First-principles data

## vacant O site near the interface of SiO2 on Si3N4, 0.4 Å into the amorphous SiO2 from interface 1, at a site bonded to 2 Si
TASK results
remark: one site in one model; one charge is only metastable; the same calculation in HSE06 missed its lab check
(+1/0) charge transition level above the a-Si3N4 VBM: -0.89 eV